DFT results

La2Pd4CuP3 in P-4m2 by DFT (r2SCAN) -> electrons per atom (filled shells, Cu 3d) 9.8, band centre from the Fermi level (filled shells, Cu 3d) -2.77 eV, electrons per atom (filled shells, P 3p) 3.7, band centre from the Fermi level (filled shells, P 3p) -3.92 eV
Ba3Fe2IrO9 in P63mc by r2SCAN+U -> electrons per atom (filled shells, O 2p) 5.1, band centre from the valence band top (filled shells, O 2p) -2.54 eV